Computed values

monoclinic HfZr2TiSe8 (P2/m, no. 10) by LDA => calculated band gap 0.00 eV